{"compound": "trigonal In₃GaN₂As₂", "space_group": "P3m1, no. 156", "method": "MACE-MPA-0 (machine-learned potential)", "volume [Å³/atom]": 20.8}
{"compound": "tetragonal PtCuAl₄", "space_group": "I422, no. 97", "method": "LDA", "volume [Å³/atom]": 15.0}
{"compound": "Mo3ReS8", "space_group": "Pmm2", "method": "rVV10", "volume [Å³/atom]": 18.5}
{"compound": "orthorhombic AlB₃P₄", "space_group": "Imm2, no. 44", "method": "GFN1-xTB (tight binding)", "remark": "doubtful: it relaxed to a cell whose proportions differ from the given one's by over 8%", "volume [Å³/atom]": 19.2}
{"compound": "orthorhombic AlBAs₂", "space_group": "Amm2, no. 38", "method": "rVV10", "volume [Å³/atom]": 23.0}
{"compound": "trigonal In₂GaAsSb₂", "space_group": "P3m1, no. 156", "system": "at 3 GPa", "method": "PET-OMat-S+D3(BJ) (machine-learned potential)", "volume [Å³/atom]": 29.1}
{"compound": "cubic AlIn₃", "space_group": "Pm3̄m, no. 221", "method": "PBEsol", "volume [Å³/atom]": 23.6}
{"compound": "trigonal RbLiSO", "space_group": "P3m1, no. 156", "method": "r²SCAN", "volume [Å³/atom]": 22.8}